| Formula | System | Method | Remark | Result |
|---|---|---|---|---|
| gallium zinc oxide (amorphous, 1 Ga per 2 Zn) | Zn atom (neighbours O at 1.95, 2.00 and 2.32 Å; H at 1.56 Å; nearest metal Zn at 2.77 Å; 1.56 Å from the defect) at an O vacancy holding one H (charge -1; as H on metal; the missing O was bonded to 1 Ga and 2 Zn; nearest metals Zn at 1.5 Å, Ga at 1.6 Å, Zn at 1.9 Å, Ga at 3.2 Å and Zn at 3.2 Å) | r2SCAN ΔSCF | not checked against measurements; a learned potential made the glass; metals trap two of the electrons, and in HSE06 such forms are almost never as stable as charge +1; without the cell's charged background, about 0.2 eV higher per unit of positive charge | XPS chemical shift ΔE_b of the Zn 2p level relative to its mean in the defect-free film -0.08 eV |
| indium zinc oxide (amorphous, 1 In per 2 Zn) | Zn atom (with a share of the trapped electrons; neighbours O at 1.95, 2.01 and 2.07 Å; nearest metal Zn at 2.53 Å; 1.65 Å from the defect) at an O vacancy (charge 0; the missing O was bonded to 1 In and 3 Zn; nearest metals Zn at 1.5 Å, Zn at 1.7 Å, Zn at 1.8 Å, In at 2.8 Å and In at 2.9 Å) | r2SCAN ΔSCF | not checked against measurements; a learned potential made the glass | XPS chemical shift ΔE_b of the Zn 2p level relative to its mean in the defect-free film 0.12 eV |
| InGaZnO4 with an amorphous structure | nearest metal to an H on metal at an O vacancy holding one H (charge -1; with two electrons trapped on metals) | r2SCAN ΔSCF | not checked against measurements; a learned potential made the glass; without the cell's charged background, about 0.2 eV higher per unit of positive charge; some sites may ionize in a larger cell; some sites include a lasting rearrangement of the glass; most sites are probably less stable than at charge +1 | average Zn 2p binding energy shift for 24 sites occupied by Zn, with respect to the Zn average in the defect-free film 0.03 eV; Zn 2p CLS (min. of 24 Zn sites, site BE minus average Zn BE in the defect-free film) -0.51 eV; Zn 2p BE shift vs. the defect-free film's Zn mean (highest of 24 sites occupied by Zn) 0.53 eV; Zn 2p core-level binding energy shift relative to the Zn average in the defect-free film, averaged over the 16 sites bonded to 3 O and 1 H 0.10 eV; Zn 2p core-level binding energy shift relative to the Zn average in the defect-free film, averaged over the 7 sites bonded to 4 O and 1 H -0.12 eV |
| amorphous indium gallium zinc oxide with an atomic ratio of In:Ga:Zn = 1:3:6 | Zn atom (neighbours O at 1.92, 2.09 and 2.15 Å; H at 1.62 Å; nearest metal Ga at 2.85 Å; 1.62 Å from the defect) at an O vacancy holding one H (charge -1; as H on metal; the missing O was bonded to 3 In and 1 Zn; nearest metals In at 2.1 Å, Zn at 2.3 Å, In at 2.4 Å, In at 2.4 Å and In at 3.1 Å) | r2SCAN ΔSCF | not checked against measurements; a learned potential made the glass; it may ionize in a larger cell; metals trap two of the electrons, and in HSE06 such forms are almost never as stable as charge +1; without the cell's charged background, about 0.2 eV higher per unit of positive charge | XPS chemical shift ΔE_b of the Zn 2p level relative to its mean in the defect-free film 0.34 eV |